{"compound": "Cu2HgGeTe2S2", "space_group": "Fmm2", "method": "r²SCAN", "elastic constant (C44) [GPa]": 30.3, "elastic constant (C66) [GPa]": 14.7}
{"compound": "Sn3Pd4Sr2", "space_group": "Cmce", "method": "r²SCAN", "states at the Fermi level per eV per atom of its element (Sr 4d)": 0.36, "states at the Fermi level per eV per atom of its element (Pd 4d)": 0.24, "states at the Fermi level per eV per atom of its element (Sn 5s)": 0.064, "states at the Fermi level per eV per atom of its element (Sn 5p)": 0.53}
{"compound": "Nb2WSi6", "space_group": "C222", "method": "r²SCAN", "plasma frequency [eV]": 2.78, "rms Fermi velocity [×10⁵ m/s]": 3.86, "resistivity times mean free path [×10⁻¹⁶ Ω m²]": 28.2, "lowest plasma frequency [eV]": 2.18, "highest plasma frequency [eV]": 3.44, "resistivity times mean free path along best axis [×10⁻¹⁶ Ω m²]": 22.6}
{"compound": "IrBiS2", "space_group": "R-3m", "method": "r²SCAN", "mean Bader charge (Bi) [e]": 0.43, "mean Bader charge (Ir) [e]": 0.61, "mean Bader charge (S) [e]": -0.52}
{"compound": "NaUO2(CO3)", "space_group": "Pmn21", "method": "r²SCAN+U", "formation energy [eV/atom]": -2.52}
{"compound": "LaPtSn2", "space_group": "Cmcm", "method": "r²SCAN", "unscreened plasma energy of free electrons [eV]": 3.44, "least unscreened plasma energy over polarisations [eV]": 2.69, "lowest plasmon [eV]": 13.33, "sunlight absorbed by an opaque piece [%]": 48, "daylight through a 10 nm film [%]": 24, "width of hyperbolic range [eV]": 0.00}
{"compound": "Mn2Bi3O7", "space_group": "P21", "method": "r²SCAN+U", "log moment slope with log volume": 0.07, "hydrostatic bulk modulus [GPa]": 45.9}
{"compound": "Ni12GeB5", "space_group": "Immm", "method": "r²SCAN", "states at the Fermi level [per eV per atom]": 0.51}
{"compound": "Na3AsS3", "space_group": "P213", "method": "r²SCAN", "bulk over shear modulus": 1.80, "longitudinal sound speed [km/s]": 4.14, "transverse sound speed [km/s]": 2.34, "mean sound speed [km/s]": 2.60, "Debye temperature [K]": 276, "minimum lattice thermal conductivity [W/(m K)]": 0.62}
{"compound": "SrMo3B4O12", "space_group": "P1", "method": "r²SCAN+U", "elastic constant (C11) [GPa]": 331, "elastic constant (C12) [GPa]": 116, "elastic constant (C13) [GPa]": 102, "elastic constant (C22) [GPa]": 302, "elastic constant (C23) [GPa]": 111, "elastic constant (C33) [GPa]": 268}
{"compound": "Zr5BN4", "space_group": "I4/m", "method": "r²SCAN", "shear modulus [GPa]": 164, "Young's modulus [GPa]": 401, "Poisson ratio": 0.22, "density [g/cm³]": 6.93, "hydrostatic bulk modulus [GPa]": 239, "universal anisotropy index": 0.08}
{"compound": "Zn2P3Cl", "space_group": "C2/c", "method": "r²SCAN", "mean Bader charge (Zn) [e]": 0.79, "mean Bader charge (P) [e]": -0.30, "mean Bader charge (Cl) [e]": -0.68}